Computed values

orthorhombic PtPd$_{2}$Se$_{4}$ (space group Imma, orthorhombic) was studied in DFT (r2SCAN), where its absorption of a small sphere in water (400 to 700 nm) equals 19 μm²/μm³ and its absorption of a small sphere in water (700 to 1350 nm) equals 4.4 μm²/μm³.